Simulation summary

Ca$_{3}$STe$_{2}$ [#194], (10$\bar{1}$0) surface plane, 7.3 Å thick film by sX-LDA (remark: doubtful: the cells may differ in a second way, such as a distortion that only some of them made, so their differences needn't come from the stated change) → conduction band minimum below the vacuum level 3.50 eV
Sn$_{2}$HfF$_{8}$, isolated sheet by r²SCAN+D3(BJ) → conduction band minimum below the vacuum level 1.44 eV